DFT results

RPBE on rescaled rev-vdW-DF2 geometries predicts that the Si-terminated Mo3Si(110) slab with one Ni atom substituted for Si in its uppermost atomic plane (remark: the same calculation in rev-vdW-DF2 missed its lab check on pure metals) has a substitution energy (Ni taken from ferromagnetic solid Ni, Si returned to solid Si) of 1.77 eV and a segregation energy (from the like site 3.2 Å deep, negative if this site is favored) of 0.72 eV.
RPBE on r²SCAN geometries gives P on Ta's site in amorphous Ta4N5 (mean over sites) (remark: not checked against measurements; a learned potential made the glass) a substitution energy (against bulk P and bulk Ta) of 1.76 eV.